DFT results

| formula | space group | case | theory | remark | result |
|---|---|---|---|---|---|
| low-density amorphous InGaZnO$_4$ (5.24 g/cm³) with an O vacancy | - | mean of the samples | HSE06 | a learned potential made the glass; not checked against measurements | minimax barrier for long-range diffusion starting at the lowest-energy site, charge state +2 1.71 eV |
| Heusler InPt$_2$Sc | - | cell and coordinates from the r²SCAN meta-GGA | LAK | the lattice has imaginary phonons at 295 K in one or more functionals | ρ₀λ figure of merit in the constant-mean-free-path approximation 9.52 ×10⁻¹⁶ Ω m² |
| S–Ge pair (neutral atoms, isolated) | - | state: lowest found, ratio: interaction energy / unscreened nuclear repulsion energy | scalar-relativistic r²SCAN | not checked against measurements | Coulomb screening factor for atoms 0.5 Å apart 0.0686; Coulomb screening factor for atoms 0.6 Å apart 0.0455; Coulomb screening factor for atoms 0.7 Å apart 0.0301; Coulomb screening factor for atoms 0.8 Å apart 0.0207; Coulomb screening factor for atoms 0.9 Å apart 0.0147; Coulomb screening factor for atoms 1 Å apart 0.0105 |
| α-quartz SiO$_2$ | P3$_2$21, trigonal | defect pair of an O interstitial and an O interstitial, q = -2 | r²SCAN | such values missed their lab check; the frozen core may make Si's shifts 10 to 20% too large | initial-state shift in Si 2p core-electron binding energy (ΔCEBE) from its perfect-crystal value, for a single atom 1.5 Å from the defect center -2.31 eV; initial-state shift in Si 2p core-electron binding energy (ΔCEBE) from its perfect-crystal value, for a single atom 2.1 Å from the defect center -1.89 eV; initial-state shift in Si 2p core-electron binding energy (ΔCEBE) from its perfect-crystal value, for a single atom 3.0 Å from the defect center -2.07 eV |
| Ir(111) surface with a 1/4 ML (2×2) oxygen overlayer in fcc hollow sites | - | C atom (bonded to O and S, and to Ir of the surface) of intact adsorbed COS, θ = 0.98 nm⁻² | RPBE ΔSCF on r²SCAN+rVV10 geometries | not checked against measurements; at best metastable, as a reacted form is lower | ΔBE(C 1s) vs. C bonded to O and S in COS(g), bare-surface work function added -4.05 eV |
| a-In-Zn-O (cation ratio In:Zn = 2:1) | - | In atom (neighbours O at 2.07, 2.07, 2.11, 2.16 and 2.36 Å; nearest metal Zn at 3.11 Å; 2.34 Å from the defect) at an O vacancy (charge +2; the missing O was bonded to 4 In; nearest metals In at 2.0 Å, In at 2.1 Å, In at 2.3 Å, In at 2.6 Å and In at 3.4 Å) | HSE06 ΔSCF on r²SCAN geometries | not checked against measurements; a learned potential made the glass; without the cell's charged background, about 0.2 eV higher per unit of positive charge | ΔBE(In 3d) relative to the In mean in the defect-free film 0.21 eV |
| step MoF$_5$* + B* → MoF$_4$* + BF* on Mo(110) with a preadsorbed B coverage of 23.2 nm⁻² | - | surface cell area 1.12 nm² | harmonic transition-state theory on RPBE//rev-vdW-DF2 | a ligand has nearly left the adsorbed molecule; the barrier may be too high, as the path starts above the reactants' lowest state; only an estimate, as no saddle converged | log10 of the forward rate constant in s⁻¹ at 200 °C, per site at unit coverages -1.8; log10 of the forward rate constant in s⁻¹ at 300 °C, per site at unit coverages 0.8; log10 of the forward rate constant in s⁻¹ at 400 °C, per site at unit coverages 2.7 |
| the aqueous cleavage of the Si-O bond of Si(OSiH3)3-OH (a cluster model of SiO2) by HF with HCl | - | 3 further explicit waters, etchant at 1 mol/L, its parts already together, associative path | B3LYP-D4/C-PCM | this method missed its lab check | increase in Gibbs energy at 25 °C across the pair of points setting the barrier in ωB97M-V 72.1 kJ/mol |
| bare cubic TaN(100), distorted | - | C atom (bonded to 3 H and C; one of 2 alike) of intact adsorbed acetylacetone (enol), coverage 0.65 per nm² | r²SCAN ΔSCF on r²SCAN+rVV10 geometries | not checked against measurements; the thin slab distorts; the surface is metastable, as it has a lower form; the slab is probably too thin, so it may be 0.4 eV off; at best metastable, as a reacted form is lower | core-level C 1s binding-energy shift (relative to C bonded to 3 H and C in gaseous Hacac, 1.49 Å from its heavy neighbour, after adding the adsorbate-free surface's work function) -2.58 eV; initial-state part of the C 1s shift (relative to C bonded to 3 H and C in gaseous Hacac, 1.49 Å from its heavy neighbour, after adding the adsorbate-free surface's work function) -0.51 eV; final-state (screening) part of the C 1s shift (relative to C bonded to 3 H and C in gaseous Hacac, 1.49 Å from its heavy neighbour, after adding the adsorbate-free surface's work function) -2.07 eV |
| HfO2 | Pca21 | vanadium (V, which isn't a vacancy) on Hf's site | r²SCAN with HSE06 band edges | this method missed its lab check on levels | zero-phonon line for electron capture in charge state 0 3.42 eV; reorganization energy for electron capture by the q = 0 defect 1.35 eV; mean phonon energy E$_{ph}$ for capture of an electron by the 0 charge state 68 meV; lower bound on the HR factor for electron capture at charge 0 19.9; classical energy barrier to non-radiative electron capture by the defect in charge state 0 0.80 eV; emission FWHM at 300 K for electron capture in charge state 0 0.76 eV |
| WSi2 | I4/mmm | La on Si's site | optB86b-vdW on r²SCAN geometries | not checked against measurements; may not be converged with the cell's size | solution energy of La relative to bulk La and bulk Si 5.22 eV |
| Cl/Si(001)-(2×1) with ε∥ = −1.5% | - | reaction Ge (second layer) + Si (top layer) → Ge (top layer) + Si (second layer) (direct exchange between the top two layers; the two bonded atoms swap places directly, with no adatom or vacancy to help), 2.29 nm² surface cell | RPBE//r²SCAN+rVV10 | not checked against measurements | reaction barrier 3.21 eV; reverse activation energy 2.93 eV |